First-principles data

Within r2SCAN molecular dynamics, the recoil ejection of S from the surface of initially adsorbate-free Cu(111) slab with S added at an areal density of 1.5 nm⁻² (PKA: outermost S with 3 S–Cu bonds to the surface, direction: outward normal, cell: 0.66 nm², temperature: 0 K) (remark: not checked against measurements) is found to have an estimated outward kinetic energy of the ejected S atom after a recoil of 5.005 eV of 0.08 eV and an estimated outward kinetic energy of the ejected S atom after a recoil of 6.726 eV of 1.97 eV.